Calculated properties

Neutral interstitial B (Bᵢ) in LiBa₃Ta₂O₉ (P-3m1, trigonal) (30-atom cell) was studied in r²SCAN, where its near-Fermi-level density of states (DOS, window half-width ≈ 0.4 eV) equals 0.118 states/eV per atom.
SrPd₄Ag (F-43m, cubic) was studied in r²SCAN, where its near-Fermi-level density of states (DOS, window half-width ≈ 0.4 eV) equals 0.569 states/eV per atom.
A substitutional In impurity at the Mo site (In_Mo) in WMoO₄ (C2/m, monoclinic) (1 in 6) was studied in GGA-PBEsol, where its near-Fermi-level density of states (DOS, window half-width ≈ 0.4 eV) equals 0.368 states/eV per atom.
Within r2SCAN+SOC, Mg2YCu2Ge2 (R-3m) is found to have a near-Fermi-level density of states (DOS, window half-width ≈ 0.4 eV) of 0.201 states/eV per atom.
A neutral Ni antisite on the Zn site (Ni_Zn) in HfNi₂ZnAl₄ (I4/mmm, tetragonal) (32-atom cell) was studied in HSE, where its near-Fermi-level density of states (DOS, window half-width ≈ 0.4 eV) equals 0.306 states/eV per atom.
Within r2SCAN+SOC, a substitutional Bi impurity at the P site (Bi_P) (6-fold site) in tungsten diphosphide (C2/m, monoclinic) (1 in 24) is found to have a near-Fermi-level density of states (DOS, window half-width ≈ 0.4 eV) of 0.321 states/eV per atom.
Within GGA-PBEsol, the (11-20) surface of NiAs-type CoSb (P63/mmc) (7.6 Å film) is found to have a near-Fermi-level density of states (DOS, window half-width ≈ 0.4 eV) of 1.238 states/eV per atom.
Sc2Ge2Te5 (R3m) was studied in r2SCAN+rVV10, where its near-Fermi-level density of states (DOS, window half-width ≈ 0.4 eV) equals 0.182 states/eV per atom.
A substitutional Co impurity at the Pd site (Co_Pd) (site 2 of 2) in NaPd₃Ge₂ (Imma, orthorhombic) (1 in 18) was studied in r²SCAN, where its near-Fermi-level density of states (DOS, window half-width ≈ 0.4 eV) equals 0.269 states/eV per atom.
A neutral Zr antisite on the Sb site (Zr_Sb) in ZrPd₉Sb₂ (P4/mmm, tetragonal) (24-atom cell) was studied in HISS, where its near-Fermi-level density of states (DOS, window half-width ≈ 0.4 eV) equals 0.292 states/eV per atom.
Within r2SCAN+rVV10, a substitutional Ti impurity at the Mn site (Ti_Mn) in Y166 (P6/mmm, hexagonal) (1 in 18) (remark: doubtful) is found to have a near-Fermi-level density of states (DOS, window half-width ≈ 0.4 eV) of 0.629 states/eV per atom, a degree of spin polarisation around E_F of -39.92 %, a total spin moment per cell of 57.65 μ_B and a maximum local spin moment of 3.844 μ_B.
A substitutional C impurity at the O site (C_O) in Zr₆NO (R32, rhombohedral) (1 in 4) was studied in GGA-PBEsol, where its near-Fermi-level density of states (DOS, window half-width ≈ 0.4 eV) equals 0.772 states/eV per atom.
A neutral Hf vacancy (site 3 of 3) in Hf3Nb3TiC7 (Cm) (42-atom cell) was studied in r2SCAN+SOC, where its near-Fermi-level density of states (DOS, window half-width ≈ 0.4 eV) equals 0.255 states/eV per atom.
Within HISS, Nb₂MnIr₃ (P2/m, monoclinic) is found to have a near-Fermi-level density of states (DOS, window half-width ≈ 0.4 eV) of 0.379 states/eV per atom, a degree of spin polarisation around E_F of -37.42 % and a maximum local spin moment of 4.101 μ_B.
In2AlBSb4 (P1) was studied in N12, where its near-Fermi-level density of states (DOS, window half-width ≈ 0.4 eV) equals 0.099 states/eV per atom.
Within GGA-PBEsol, Rh2ZnIn5 (P42/m) is found to have a near-Fermi-level density of states (DOS, window half-width ≈ 0.4 eV) of 0.328 states/eV per atom, a Hill-averaged shear modulus G_H of 45.32 GPa, a Hill Young's modulus E_H of 117.3 GPa, a C11 of 158.8 GPa, a C12 of 62.59 GPa and a C13 of 74.76 GPa.
A substitutional Al impurity at the Pt site (Al_Pt) in fluorite-type PtSn₂ (1 in 8) was studied in SCAN (remark: doubtful), where its near-Fermi-level density of states (DOS, window half-width ≈ 0.4 eV) equals 0.361 states/eV per atom.
Mg substituting for Al (next to 8 Al and 4 Ti) in TiAl2 (I41/amd) (1 in 16) was studied in LDA, where its near-Fermi-level density of states (DOS, window half-width ≈ 0.4 eV) equals 0.467 states/eV per atom.
Within r2SCAN+SOC, a neutral Ge vacancy (V_Ge) (site 2 of 5) in Ge₅Si₂C (Cm, monoclinic) (32-atom cell) is found to have a near-Fermi-level density of states (DOS, window half-width ≈ 0.4 eV) of 0.161 states/eV per atom.
Ga substituting for W (next to 6 Se) in TaWSSe3 (P3m1) (1 in 6) was studied in HSE06+D3(BJ), where its near-Fermi-level density of states (DOS, window half-width ≈ 0.4 eV) equals 0.381 states/eV per atom.
Within r²SCAN, Nb₇AlB₆ (P-1, triclinic) (close pair) is found to have a near-Fermi-level density of states (DOS, window half-width ≈ 0.4 eV) of 0.253 states/eV per atom and an E_int of the pair (< 0 for attraction) of -0.112 eV.
Within vdW-DF-C09, a neutral Ga interstitial (Gaᵢ) in Zr₄AuGa (P4/mcc, tetragonal) (24-atom cell) is found to have a near-Fermi-level density of states (DOS, window half-width ≈ 0.4 eV) of 1.030 states/eV per atom.
A substitutional Pb impurity at the Ti site (Pb_Ti) in dititanium carbide (I4₁/amd, tetragonal) (1 in 16) was studied in r²SCAN, where its near-Fermi-level density of states (DOS, window half-width ≈ 0.4 eV) equals 0.542 states/eV per atom.
HfWC (P31m, trigonal) was studied in LDA, where its near-Fermi-level density of states (DOS, window half-width ≈ 0.4 eV) equals 0.490 states/eV per atom.
Within HSE, neutral interstitial H (Hᵢ) in LaRuIrP₂ (P4/nmm, tetragonal) (30-atom cell) is found to have a near-Fermi-level density of states (DOS, window half-width ≈ 0.4 eV) of 0.252 states/eV per atom.
TiNiGe (P31m) was studied in r²SCAN, where its near-Fermi-level density of states (DOS, window half-width ≈ 0.4 eV) equals 0.638 states/eV per atom.
A neutral Si vacancy (V_Si) (next to 1 Mo, 5 Si and 4 W) in WMoGeSi₃ (P4/mmm, tetragonal) (48-atom cell) was studied in r²SCAN, where its near-Fermi-level density of states (DOS, window half-width ≈ 0.4 eV) equals 0.249 states/eV per atom.
Within r2SCAN+rVV10, NbVF₆ (Fm-3m, cubic) (remark: not the ground state) is found to have a near-Fermi-level density of states (DOS, window half-width ≈ 0.4 eV) of 0.635 states/eV per atom, a degree of spin polarisation around E_F of -57.05 % and a maximum local spin moment of 2.290 μ_B.
A substitutional Rh impurity at the Ni site (Rh_Ni) (14-fold site) in Ti₃Ni₄ (R-3, rhombohedral) (1 in 16) was studied in HSE, where its near-Fermi-level density of states (DOS, window half-width ≈ 0.4 eV) equals 0.500 states/eV per atom.
A neutral Y vacancy (V_Y) (site 2 of 2) in Y₂TeSe (R3m, rhombohedral) (28-atom cell) was studied in BEEF-vdW, where its near-Fermi-level density of states (DOS, window half-width ≈ 0.4 eV) equals 0.365 states/eV per atom.
MnCo5Ni2 (P4/mmm) was studied in GGA-PBEsol, where its near-Fermi-level density of states (DOS, window half-width ≈ 0.4 eV) equals 1.283 states/eV per atom, its degree of spin polarisation around E_F equals -21.35 % and its maximum local spin moment equals 2.635 μ_B.
Within optB88-vdW, HfTiAg₁₀ (I4/mmm, tetragonal) is found to have a near-Fermi-level density of states (DOS, window half-width ≈ 0.4 eV) of 0.572 states/eV per atom.